Sr3V1.5P0.5O8 [R-3m, no. 166], chemically disordered alloy by DFT-r2SCAN => ΔH_mix 1.9 meV/atom, Ω (regular solution model) 0.066 eV per shared site, volumetric mass density 4.49 g cm⁻³, unit-cell volume increase over the Vegard value 0.1 %